First-principles data

CH3CHCH2(ads) → CH2CHCH2(ads) + H(ads) on Rh(111) at a CO precoverage of 9.9 nm⁻², simulation cell of 1.01 nm² in the surface plane | r²SCAN+rVV10//rev-vdW-DF2 (remark: the same calculation in rev-vdW-DF2 missed its lab check on clean surfaces' barriers; any barrier to entering the layer is left out; the slab's lower magnetic state isn't used) | E_TS − E(gas-phase reactant): -0.49 eV